DFT results

Task: estimate the MS0 result for HfTiZnN (P2/m) (1 + 1 superlattice).
Answer: electronic DOS in a window of about ±0.4 eV centered on the Fermi energy 0.458 states/eV per atom